Task: estimate the r2SCAN+rVV10 result for the reaction Hf(NMe2)4 → Hf(NMe2)3* + NMe2* (Hf(NMe2)4 = tetrakis(dimethylamido)hafnium) at a full inhibitor layer of 2,2,6,6-tetramethyl-3,5-heptanedione (enol) (bound by Hthd → C11H19O2* + ½ H2; 1.3 per nm²) on bare W(110) (1.48 nm² cell).
Answer: Bader net atomic charge of the reacting W at the saddle point 0.37 e, Bader net atomic charge of the reacting Hf at the saddle point 2.33 e and Bader net atomic charge of the reacting N at the saddle point -1.21 e